{"formula": "α-cristobalite SiO2(101) with 4.9 single silanols per nm²", "case": "band of the Si-O stretch of OH bonded to Si (mixed with the bend of OH bonded to Si; motion of the slab's own bonds; the higher in wavenumber of 2 such; one mode per cell) at the reacting site before the step O-SiMe3* + ZrCp(NMe2)3 → O-Zr(C5H5)(NMe2)2* + SiMe3(NMe2) (earlier: SiMe3(NMe2) binds at O-H and loses NMe2 as HNMe2), 1.6 nm² cell", "xc": "PBEsol", "remark": "not checked against measurements; rough, from few k-points", "infrared intensity (per cell, summed over both in-plane directions) [km/mol]": 39}